formula & space group & functional & density of states at the Fermi level [per eV per atom] \\
\hline
SrSn & Pnma, #62 & DFT-r2SCAN & 0.31 \\
Ca$_2$AgGe$_3$ & Fddd, #70 & DFT-r2SCAN & 0.19 \\
YRu2Zn2B & P4/mmm & DFT-r2SCAN & 0.45 \\
La$_2$PtSn & Amm2, #38 & DFT-r2SCAN & 0.39 \\